PBEsol run on Ca1 Fe1 O6 Sb2 (R3, No. 146) (remark: doubtful) finished: bulk modulus B = 77 GPa
MACE-MPA-0 (machine-learned potential) run on rutile SnO2 (P42/mnm) finished: bulk modulus B = 174 GPa [lab value: bulk modulus = 212.3 GPa (rutile)]